Calculations on the (110) surface of alpha-CsCl in Pm-3m (23.0 Å film) with DFT-PBEsol yield a mean distance to the nearest neighbour of 3.492 Å, a distance between the film's outermost nuclei of 20.02 Å and a shortest distance between two atoms of 3.465 Å.

With SevenNet-0 (machine-learned potential), we obtain for a neutral W interstitial in 2H-WSe2 in P63/mmc (24-atom cell, Se-rich) (remark: doubtful: it includes the strain energy of another functional's geometry) a defect formation energy of 6.94 eV.

With DFT-r2SCAN, we obtain for BaSrCa₂Ti₄O₁₂ in #139 a calculated band gap of 2.26 eV.

With DFT-r2SCAN, we obtain for the Cd₃SeTe₂(010) surface in #44 (20.2-Å-thick slab) an ionization potential of 5.60 eV.

Calculations on the (11-20) surface of HfTiC in R3m (7.9 Å film) with vdW-DF-C09 yield a surface energy of 3.29 J/m².

Calculations on LiAlS₂ in #122 with DFT-PBE yield a volume of 20.3 Å³ per atom.

Calculations on Cu₁₂AlZnBi₂ in #187 with DFT-PBEsol yield a density of 9.649 g/cm³, a mean distance to the nearest neighbour of 2.555 Å, a lattice constant a of 5.492 Å, a lattice constant c of 8.385 Å, a mean distance from Al to its 12 nearest neighbours of 2.686 Å and a mean distance from Zn to its 12 nearest neighbours of 2.688 Å.

Calculations on the rutile-type SiO₂(001) surface (5.4-Å-thick slab) with HSE06@PBE yield an electron affinity of 3.19 eV. In the lab, SiO2 (amorphous) shows an electron affinity of 0.9 eV (300 K, approximate).

With r²SCAN+D3(BJ)-ATM, we obtain for a neutral vanadium-on-Mg antisite (site 1 of 2) in Mg₂GaVP₄ in #82 (supercell size: 32 atoms, reference: pure elements) (remark: doubtful: it includes the strain energy of another functional's geometry) a defect formation energy of 1.12 eV.

Calculations on a two-dimensional structure of Re₃S₄Cl in #2 (thickness of 2 layers) with HSE06@PBE yield an electron affinity of 5.01 eV.

Calculations on a (001)-oriented slab of In (with a thickness of about 9 Å) with DFT-PBEsol yield a calculated band gap of 0.00 eV.

With DFT-PBE, we obtain for the Fe₃Ge(111) surface in #221 (6.2-Å-thick slab) a net moment of 1.67 μB per atom.

Calculations on a neutral vacant P site (Va(P)) in Rh₂P in #225 (24 atoms per supercell) with DFT-PBE yield a mean outward shift of the defect site's first shell of neighbours of 0.027 Å and a largest shift of a host atom of 0.027 Å.

With DFT-PBE, we obtain for FeCoSi2 in P21 an energy of formation of -0.53 eV per atom.

With DFT-r2SCAN, we obtain for Ge-site As (As(Ge)) in orthorhombic NiGe (substituted fraction x = 1/16) a density of states within about 0.4 eV of the Fermi level of 0.331 states/eV per atom.

Calculations on the ordered Ga₀.₄Al₀.₆As(112̄0) surface in #160 (8.1-Å-thick slab) with DFT-PBEsol yield an ionization potential of 5.23 eV.